Calculated properties

| formula | space group | case | theory | result |
|---|---|---|---|---|
| AlAgS$_{2}$ | #166 | -1.2% uniaxial strain along [1-100] | MACE-MPA-0 (machine-learned potential) | strain-induced change in total energy 0.652 meV per atom; stress along the uniaxial loading direction (positive for tension) -0.845 GPa |
| CuAu-type IrNb | - | -0.5% uniaxial strain along [100] | SCAN | density of states N(E) averaged over approximately E$_{F}$ ± 0.2 eV 0.768 states/eV per atom; Fermi velocity averaged over the Fermi surface 6.394 10⁵ m/s |